{"formula": "CdGeK2O4", "sg": "I-4", "case": "(100) surface, 8.8 Å film", "xc": "DFT-PBEsol", "electron affinity [eV]": 3.53}